Computed values

TaZrCN [R3m, no. 160], on the lattice of TaNbCN / PBEsol / resistivity times mean free path, ρλ (in the basal plane): 7.858 10⁻¹⁶ Ω m² / resistivity times mean free path, ρλ (along c): 11.95 10⁻¹⁶ Ω m²
δ-vanadium nitride / r²SCAN (remark: without LO-TO splitting) / highest zone-center phonon: 379 cm⁻¹